Simulation summary

bare In0.5Ga0.5As(110), surface As atom (bonded to 2 Ga and In, and to Mo of the adsorbate; 0.4 Å below the adsorbate-free surface's top heavy atom) beside intact adsorbed MoO2Cl2, coverage 0.69 per nm²
functional: PBEsol ΔSCF on r²SCAN+rVV10 geometries
remark: its lab check passed, but had no case like this; the alloy is an ordered stand-in; its calibration, in a metal, may not carry over
BE(As 3d5/2) relative to E<sub>vac</sub> of the surface prior to adsorption (single-line experimental calibration): 45.92 eV